Simulation summary

PbTe(100) on top of ZnAl2S4(100) was studied in r2SCAN+rVV10, where its work of separation (WoS) equals 0.54 J/m^2, its d_min (film–substrate) equals 2.51 angstrom and its interface dipole equals -0.35 eV. Rb6Co3Cl14 (P1) was studied in r2SCAN+U+rVV10, where its electron density-of-states effective mass equals 8.4 m₀, its electron effective density of states (Nc) at 300 K equals 6.2e+20 cm^-3, its gap to the next-higher conduction band in the same spin channel equals 0.36 eV, its separation between the spin-up and spin-down conduction band minima equals 3.43 eV, its hole effective mass equals 17 m₀ and its hole DOS mass m_dh equals 9.1 m₀. The Br_O defect in beta-Ga2O3 (C2/m) (Wyckoff 4i, x = 0.16, y = 0, z = 0.61, growth conditions giving the defect its lowest formation energy) was studied in r2SCAN with HSE06 band edges (remark: further charges may be stable), where its defect formation energy of the +1 charge state for E_F at the valence band edge equals -1.04 eV. Holes in the valence band of Sr2Ca2Bi2S (I4/mmm) was studied in HSE06+SOC, where its absolute Seebeck coefficient S(T = 600 K) at doping level N = 1e+18 cm⁻³ equals 465 μV K⁻¹, its absolute Seebeck coefficient S(T = 600 K) at doping level N = 1e+19 cm⁻³ equals 278 μV K⁻¹ and its absolute Seebeck coefficient S(T = 600 K) at doping level N = 1e+20 cm⁻³ equals 132 μV K⁻¹.